First-principles data

With r²SCAN+rVV10, we obtain for a bilayer with MgCl2 on top of MoSeTe a binding energy Eb of 11.6 meV/Å^2, an interlayer distance of 3.70 Å and an interface dipole of -0.120 eV.

With r²SCAN+rVV10, we obtain for a bilayer with WSeTe on top of HfSeS (remark: unreliable, as it has next to no gap) a binding energy Eb of 15.9 meV/Å^2, an interlayer distance of 3.61 Å and an interface dipole of -0.178 eV.

With r²SCAN+rVV10, we obtain for a bilayer with SrFI on top of InSe a binding energy Eb of 9.64 meV/Å^2, an interlayer distance of 3.68 Å and an interface dipole of -0.0682 eV.

Calculations on a bilayer with MoSeS on top of PtSSe with r²SCAN+rVV10 yield a binding energy Eb of 16.1 meV/Å^2, an interlayer distance of 3.43 Å and an interface dipole of 0.0605 eV.

Calculations on BN on CdPSe3 with r²SCAN+rVV10 yield a binding energy Eb of 14.5 meV/Å^2, an interlayer distance of 3.52 Å and an interface dipole of -0.133 eV.

With r²SCAN+rVV10, we obtain for a bilayer with MoSTe on top of W0.5Mo0.5S2 a binding energy Eb of 18.0 meV/Å^2, an interlayer distance of 3.70 Å and an interface dipole of -0.106 eV.

With r²SCAN+rVV10, we obtain for HfNI on MoSSe a binding energy Eb of 16.5 meV/Å^2, an interlayer distance of 3.68 Å and an interface dipole of -0.0817 eV.

Calculations on WSeS on PdSe2 with r²SCAN+rVV10 yield a binding energy Eb of 15.8 meV/Å^2, an interlayer distance of 3.30 Å and an interface dipole of 0.00785 eV.

With r²SCAN+rVV10, we obtain for a bilayer with InOCl on top of WS2 a binding energy Eb of 12.0 meV/Å^2, an interlayer distance of 3.35 Å and an interface dipole of -0.0136 eV.

With r²SCAN+rVV10, we obtain for a bilayer with phosphorene on top of GaS a binding energy Eb of 15.2 meV/Å^2, an interlayer distance of 3.47 Å and an interface dipole of 0.0616 eV.

Calculations on a bilayer with ScOBr on top of GaS with r²SCAN+rVV10 yield a binding energy Eb of 10.5 meV/Å^2, an interlayer distance of 3.50 Å and an interface dipole of -0.0274 eV.

With r²SCAN+rVV10, we obtain for SnO on HfS2 a binding energy Eb of 11.9 meV/Å^2, an interlayer distance of 3.69 Å and an interface dipole of -0.175 eV.

Calculations on a bilayer with WSi2N4 on top of MoSe2 with r²SCAN+rVV10 yield a binding energy Eb of 19.1 meV/Å^2, an interlayer distance of 3.39 Å and an interface dipole of -0.150 eV.

With r²SCAN+rVV10, we obtain for a bilayer with W0.5Mo0.5S2 on top of SnSb2Te4 a binding energy Eb of 16.0 meV/Å^2, an interlayer distance of 3.50 Å and an interface dipole of 0.0917 eV.

Calculations on a bilayer with BiTeCl on top of MoSi2N4 with r²SCAN+rVV10 yield a binding energy Eb of 13.6 meV/Å^2, an interlayer distance of 3.23 Å and an interface dipole of 0.0304 eV.

Calculations on a bilayer with BiITe on top of In2Se3-up with r²SCAN+rVV10 yield a binding energy Eb of 12.4 meV/Å^2, an interlayer distance of 3.54 Å and an interface dipole of -0.154 eV.